Calculated properties

Calculations on SrCaOsH6 (F-43m) with DFT (PBEsol) yield a Hill-averaged Poisson ratio of 0.242, a longitudinal acoustic velocity (polycrystalline average) of 4.449 km s⁻¹, a transverse acoustic velocity v_T in polycrystalline form of 2.595 km s⁻¹ and a Debye temperature Θ_D from the average sound velocity of 384.1 K.